Q: What does harmonic transition-state theory on RPBE//rev-vdW-DF2 give for the fragmentation of surface-bound Ni(cyclo[C(CHCH3)CHCHCHCH]) into Ni and cyclo[C(CHCH3)CHCHCHCH] adsorbates on silicon-terminated NiSi2(111)?
A: The log10 of the backward rate constant in s⁻¹ (300 °C, per site at unit coverages) is 12.1.

Task: estimate the harmonic transition-state theory on r²SCAN+rVV10//rev-vdW-DF2 result for Ta(CH3)2(NH)Cl2* + H* → Ta(CH3)(NH)Cl2* + CH4* on the N-terminated ε-TaN(10-11) surface (remark: the same calculation in rev-vdW-DF2 missed its lab check on barriers; a lower path, on which other bonds change too, may exist; a reactant or product has no intact minimum).
Answer: log10 of the backward rate constant in s⁻¹ (300 °C, per site at unit coverages) -9.4

Q: What does harmonic transition-state theory on RPBE//rev-vdW-DF2 give for the splitting of surface-bound Si2H6 into 2 surface-bound SiH3 fragments on iridium(111) with a pre-existing silicon coverage of 7.8 atoms per nm² (supercell area of 1.03 nm²)?
A: The log10 of the backward rate constant in s⁻¹ (300 °C, per site at unit coverages) is -7.0 and the log10 of the reaction probability per collision from the gas (300 °C) is -13.8.

Task: estimate the harmonic transition-state theory on rev-vdW-DF2 result for the surface reaction SiH2I2_ads → SiH2I_ads + I_ads on single-crystal Cu(111) (remark: this method missed its lab check on barriers; it probably has a faster way to split).
Answer: log10 of the backward rate constant in s⁻¹ (300 °C, per site at unit coverages) 11.1 and log10 of the reaction probability per collision from the gas (300 °C) 0.0

Q: What does harmonic transition-state theory on r²SCAN+rVV10//rev-vdW-DF2 give for the decomposition of surface-bound CCHCHCHC(C)CHC to surface-bound CCHC(C)CHCHCC and H on Ru(0001) with 3.9 coadsorbed O atoms per nm² (supercell area of 1.02 nm²) (remark: the same calculation in rev-vdW-DF2 missed its lab check on clean surfaces' barriers; the layer rearranges into a higher form than its reference, and a lower one may exist)?
A: The log10 of the backward rate constant in s⁻¹ (300 °C, per site at unit coverages) is 6.5.

Task: estimate the harmonic transition-state theory on r²SCAN+rVV10//rev-vdW-DF2 result for the reaction AlCpI2* → AlCpI* + I* on Al-terminated θ-CuAl2(001) (remark: the same calculation in rev-vdW-DF2 missed its lab check on barriers).
Answer: log10 of the backward rate constant in s⁻¹ (300 °C, per site at unit coverages) 11.0 and log10 of the reaction probability per collision from the gas (300 °C) 0.0

Task: estimate the harmonic transition-state theory on optB88-vdW//rev-vdW-DF2 result for the surface reaction Mo(C2H5)Cl4_ads → Mo(C2H4)Cl4_ads + H_ads on single-crystal Mo(110) (remark: the same calculation in rev-vdW-DF2 missed its lab check on barriers; only an estimate, as no saddle converged; a reactant or product has no intact minimum).
Answer: log10 of the backward rate constant in s⁻¹ (300 °C, per site at unit coverages) 3.0

Q: What does harmonic transition-state theory on rev-vdW-DF2 give for the reaction SiH2I2* → SiH2I* + I* on Ni-terminated δ-Ni2Si(100) (axes b < a < c) (remark: this method missed its lab check on barriers; a pose with a barely broken bond is lower; it probably has a faster way to split)?
A: The log10 of the backward rate constant in s⁻¹ (300 °C, per site at unit coverages) is 1.1.